Calculated properties

formula, symmetry, theory, E_form [eV/atom]
monoclinic ordered ZrTe0.75Se0.25, Pm, HSE06, -1.13